Computed values

H in place of one Mo atom 3.0 Å below the Mo(100) surface, H sits at the side of the vacancy, whose formation is included / rev-vdW-DF2 / height of H above the clean surface's top atoms: -4.28 Å / displacement of H from the lattice site: 1.25 Å / distance from H to the nearest Mo: 1.89 Å / Bader charge of H: -0.37 e / largest displacement of a host atom: 0.12 Å
RuO4* dissociation to RuO3* + O* on CO/Ru(0001) with 5.9 CO species/nm², 1.02 nm² cell / optB88-vdW//rev-vdW-DF2 (remark: the same calculation in rev-vdW-DF2 missed its lab check on clean surfaces' barriers; an adsorbed state may be short-lived; it may split as it lands) / activation barrier from the adsorbed reactant: 0.03 eV
adsorbed Sb cluster of size n = 6 on Al(111), unreacted with the surface / r²SCAN+rVV10 (remark: this method missed its lab check) / energy of the heaped or upright form less the flat-lying form: 0.50 eV
Zr(NEtMe)4 adsorbed on α-cristobalite SiO2(101) with 4.9 F per nm², coverage 0.61 per nm², intact / rev-vdW-DF2//r²SCAN+rVV10 (remark: not checked against measurements) / adsorption energy (negative if bound): -0.58 eV
SiC [F-43m], substitutional Sc on the Si site at the C-core 30° Shockley partial, Burgers vector 1/6⟨112⟩, line along ⟨110⟩, glide plane (111), core structure: glide set, with its core atoms paired along the line, one defect per 12.3 Å of line / r2SCAN meta-GGA (remark: this method missed its lab check in Si) / binding energy to the dislocation (positive if they attract, Fermi level 0.49 eV above the valence band): 1.50 eV / binding energy to the dislocation (positive if they attract, Fermi level 1.72 eV above the valence band): 1.23 eV
otherwise clean Si0.5Ge0.5(001)(2×1) of an unrelaxed epilayer lattice-locked to silicon, −2.0% biaxial strain, reaction GeH2* → GeH* + H* (decomposition of an adsorbed fragment; the group's H moves to a surface Si atom that is two bonds from its site) bridging the two atoms of one dimer (Si and Si), 2.36 nm² cell / transition-state theory on r²SCAN+rVV10 (remark: this method missed its lab check on barriers; one random arrangement of the alloy; the path was followed in a higher electronic state) / log10 of the rate constant of crossing the barrier in s⁻¹ (400 °C): 7.8
β-Si3N4(0001) (6.0 NH2/nm², 6.0 NH/nm²), N atom (in Cl3H3N2W; bonded to H, N and W) of the adsorbed product of the step N-WCl4* + N2H4 → N-WCl3(NHNH2)* + HCl (earlier: WCl5 binds at N-H and loses Cl as HCl), coverage 0.67 per nm² / r²SCAN ΔSCF on r²SCAN+rVV10 geometries (remark: its lab check passed, but had no case like this; the product may have lower forms) / core-level N 1s binding energy (from the vacuum level of the adsorbate-free surface, calibrated to one measured line): 402.33 eV / core-level N 1s binding-energy shift (relative to the substrate's own line): 1.91 eV / initial-state part of the N 1s shift (relative to the substrate's own line): 1.69 eV / final-state (screening) part of the N 1s shift (relative to the substrate's own line): 0.22 eV
H3PO4-induced Hf–O bond scission in Hf(OH)3-OSi(OH)3 (a cluster representing hafnium silicate) in water, 3 further explicit waters, etchant at 1 mol/L, a path on which the metal first binds the new group / ωB97M-V/SMD//B3LYP-D4 (remark: this method missed its lab check; includes the metal's uptake of water; the metal may hold too few waters; forms with a further bridge, which can be much lower, were left out) / electronic energy of the product complex relative to the separated reactants: -162.7 kJ/mol